- InP (F-43m) with Bi on 6.25% of the P sites (1.2×10²¹ cm⁻³), periodic array of neutral dopants, at the undoped r2SCAN+rVV10 lattice, no spin-orbit coupling: LAK on r²SCAN geometries (remark: not checked against measurements) mean energy of the Bi p level in the valence band (above the valence band edge) -0.64 eV, bottom of the Bi p level in the valence band (above the valence band edge) -0.76 eV, top of the Bi p level in the valence band (above the valence band edge) -0.53 eV, filling of the Bi p level in the valence band 100 %, share on Bi of the Bi p level in the valence band 30 %